With PBEsol on HSE06 geometries, we obtain for a sulfur atom occupying a nitrogen lattice site complexed with a manganese atom occupying a gallium lattice site (S_N–Mn_Ga) in GaN (gallium nitride) (charge +1, spin 2, about Cs symmetry, nucleus: Ga with 4 N at 1.93 to 1.96 Å, 3.28 Å from the atom with the most spin, mean of 2 alike) (remark: the isotropic part lacks core polarization) an A_iso(⁶⁹Ga) of 21.4 MHz and a ⁶⁹Ga anisotropic hyperfine parameter b (A∥ = a + 2b) of 1.25 MHz.